DFT results

- Cu in Fm-3m, (100) cleavage with He occupying interstitial sites on the fracture plane, 3.92 He atoms/nm² (1 per 4 primitive surface cells), charge-neutral supercell, cleaved between atomic layers 1.79 Å apart: r2SCAN (remark: not checked against measurements) change in the rigid work of separation per He atom (from the pure crystal's) -2.35 eV, peak traction (in rigid separation) 12.8 GPa, relative change in the peak traction (from the pure crystal's) -45.7 %